Computed values

1. fluorite-type cobalt disilicide, under biaxial strain of +1.6% in the (110) plane: DFT-PBEsol softest optical mode frequency at q = 0 (negative if unstable) 323.9 cm^-1
2. cubic La2MgS4 (space group Fd-3m), P = 4.5 GPa: DFT-PBEsol softest optical mode frequency at q = 0 (negative if unstable) -28.69 cm^-1, one-third of the trace of the high-frequency dielectric tensor 5.749, zero-frequency electronic refractive index (directional average) 2.398, Δn (ne − no) 0.000
3. trigonal HfSSe (space group P3m1), under biaxial strain of +0.5% in the (0001) plane: PBE+D3(BJ) softest optical mode frequency at q = 0 (negative if unstable) 111.7 cm^-1
4. tetragonal SrTiO3 (STO) (space group P4mm), under biaxial strain of -0.8% in the (001) plane: rigid-ion Morse (force field) (remark: doubtful) softest optical mode frequency at q = 0 (negative if unstable) 171.3 cm^-1
5. hexagonal Pb3BPO3 (space group P6_3/mmc): r²SCAN+rVV10 softest optical mode frequency at q = 0 (negative if unstable) 22.25 cm^-1
6. WMo3S8 (space group P-6m2), +1% biaxial strain in the (0001) plane: PBE+D3(BJ) softest optical mode frequency at q = 0 (negative if unstable) 21.93 cm^-1, one-third of the trace of the high-frequency dielectric tensor 12.62, zero-frequency electronic refractive index (directional average) 3.553
7. BaSrPb2O6 (space group P4/mmm): DFT-PBE softest optical mode frequency at q = 0 (negative if unstable) -102.1 cm^-1
8. monoclinic AsSbSTe2 (space group Pm): MACE-MPA-0 (machine-learned potential) softest optical mode frequency at q = 0 (negative if unstable) -78.28 cm^-1
9. MoSi2-type AlAu2 (space group I4/mmm): DFT-PBEsol softest optical mode frequency at q = 0 (negative if unstable) 92.11 cm^-1
10. cubic ordered Sn0.125Si0.875 (space group P-43m), under biaxial strain of +1% in the (001) plane: DFT (LDA) softest optical mode frequency at q = 0 (negative if unstable) 94.20 cm^-1
11. FeSi-type RuGe, under biaxial strain of +0.75% in the (001) plane: DFT-PBEsol softest optical mode frequency at q = 0 (negative if unstable) 115.3 cm^-1
12. trigonal InGa5P6 (space group P3m1): PET-OMat-S (machine-learned potential) softest optical mode frequency at q = 0 (negative if unstable) 43.04 cm^-1
13. trigonal Si2CGe (space group P3m1), -3.6% strain along [0001], no Poisson relaxation: DFT-PBEsol softest optical mode frequency at q = 0 (negative if unstable) 80.73 cm^-1
14. tetragonal FeLaPS (space group P4/nmm): MACE-MPA-0 (machine-learned potential) softest optical mode frequency at q = 0 (negative if unstable) 86.37 cm^-1
15. Li2ClBr (space group P3m1): revPBE+D3(BJ) softest optical mode frequency at q = 0 (negative if unstable) 55.33 cm^-1, one-third of the trace of the high-frequency dielectric tensor 2.653
16. rhombohedral FeNiSc2O6 (space group R3): PET-OMat-S (machine-learned potential) softest optical mode frequency at q = 0 (negative if unstable) 187.7 cm^-1